Simulation summary

Compound, Space group, Case, Theory, Remark, Result
NbP, I4₁md, "unsupported (112) film with a thickness of 1.75 nm, made, thickness: 16 atomic layers, faces: nonequivalent, top termination: Nb, T: 300 K, current direction: [11̄0], projection: atomic spheres", r²SCAN, "magnetic here, unlike the bulk, perhaps spuriously; functionals differ widely on its moments", "layer-resolved ballistic conductance fraction (layer 1 from the top, Nb plane) 25.3 %; layer-resolved ballistic conductance fraction (layer 2 from the top, P plane) 1.5 %; layer-resolved ballistic conductance fraction (layer 3 from the top, Nb plane) 11.2 %; layer-resolved ballistic conductance fraction (layer 4 from the top, P plane) 0.5 %; layer-resolved ballistic conductance fraction (layer 5 from the top, Nb plane) 7.7 %; layer-resolved ballistic conductance fraction (layer 6 from the top, P plane) 0.4 %"
Al₂Cu, I4/mcm, "unsupported (101) film with a thickness of 1.12 nm, made, 18 atomic layers thick, terminated on each side by Al 0.34 Å above the next Cu plane before relaxation, ordered top-side N adsorption at 4.3×10¹⁴ atoms/cm², [11̄1̄] transport at 300 K, resolved by projection onto atom-centered spheres", r²SCAN, partly reconstructed from the ideal cut, "layer-resolved ballistic conductance fraction (layer 18 from the top, Al plane) 3.9 %"